Ta2Al (space group #140), (101) slab, 13.9 Å thin film by EAM (force field) -> γ_surf 1.50 J m-2
Mg2Y2Cu (space group #72), (100) slab, 12.7 Å thin film by DFT-PBEsol -> γ_surf 1.21 J m-2